Computed values

Task: estimate the HISS result for H interstitial near the interface of SiO₂ on both c-plane faces of 4H-SiC (model no. 3) (2.0 Å deep in amorphous SiO₂, counted from interface 2 (C face (0001̄) of 4H-SiC), coordinated by 1 C at charge +1, by 1 C at charge -1) (remark: one site in one model; includes a wider rearrangement of the stack; its depth differs with its charge; the same calculation in HSE06 missed its lab check).
Answer: ε(+1/-1) − E_VBM, 4H-SiC 1.30 eV